Crystal; Symmetry; Functional; Surface energy γ [J m⁻²]
(10-12) CaAl2Si2 surface; #164; DFT-r2SCAN; 0.90